First-principles data

gaseous 2-C4F8, name: (E)-octafluoro-2-butene
functional: B2GP-PLYP-D3(BJ)//ωB97X-D3(BJ)
remark: the ion is twisted about the double bond
adiabatic electron affinity: 0.82 eV